Simulation summary

With r2SCAN, we obtain for the Σ55 (9-52)[11-2] symmetric tilt grain boundary in bcc Ta (remark: may depend on the cell's size) a shortest Ta-Ta distance of 2.66 Å.